{"formula": "PrFe4B4", "sg": "P42/n", "xc": "DFT (r2SCAN)", "N(EF) [per eV per atom]": 0.43}
{"formula": "BaSrSiO4", "sg": "P212121", "xc": "DFT (r2SCAN)", "B0 [GPa]": 87}
{"formula": "tetragonal BaPtSn2Ge", "sg": "I4mm, No. 107", "xc": "DFT (r2SCAN)", "calculated band gap with SOC [eV]": 0.00}
{"formula": "monoclinic Tl5LaS4", "sg": "C2/m, No. 12", "xc": "r2SCAN+rVV10", "ΔEf [eV/atom]": -0.9}
{"formula": "K3SrNi2F9", "sg": "P-3m1", "xc": "r2SCAN+U", "calculated E_gap [eV]": 5.4}
{"formula": "orthorhombic Co4Ir", "sg": "Imma, No. 74", "case": "193Ir Mössbauer effect", "xc": "DFT (r2SCAN)", "δ(Ir) relative to metallic Ir [mm/s]": 0.49}
{"formula": "monoclinic Fr3CeF6", "sg": "C2/m, No. 12", "xc": "r2SCAN+U shifted to the HSE06 gap", "zero-frequency electronic refractive index": 1.52, "electronic contribution to the dielectric constant": 2.30, "refractive index n (λ = 589 nm)": 1.53, "birefringence in the long-wavelength limit": 0.003, "birefringence value (Δn) at λ = 589 nm": 0.003, "νd": 73}
{"formula": "tetragonal SmNi2P2", "sg": "I4/mmm, No. 139", "xc": "DFT (r2SCAN)", "average net Bader charge per Sm atom [e]": 1.59, "average net Bader charge per Ni atom [e]": -0.02, "average net Bader charge per P atom [e]": -0.77}
{"formula": "pyrochlore gadolinium hafnate", "xc": "DFT (r2SCAN)", "conduction-band density-of-states effective mass [m₀]": 0.71, "CB effective density of states at 300 K [cm⁻³]": 1.5e+19, "splitting between the lowest CB and the next like-spin CB [eV]": 0.36, "effective mass (holes) [m₀]": 1.5, "mdh* [m₀]": 2.3, "effective DOS Nv (T = 300 K) [cm⁻³]": 9e+19}
{"formula": "CrRuO4", "sg": "I41md", "xc": "r2SCAN+U", "calculated E_gap [eV]": 0.0}
{"formula": "tetragonal HgCd2F6", "sg": "P42/mnm, No. 136", "xc": "DFT (r2SCAN)", "electron effective mass in the ab plane [m₀]": 0.46, "electron effective mass along [001] [m₀]": 0.42}
{"formula": "cubic KNa4Cu3F12", "sg": "Im-3, No. 204", "xc": "hybrid DFT (HSE06)", "calculated band gap in one spin channel [eV]": 5.74}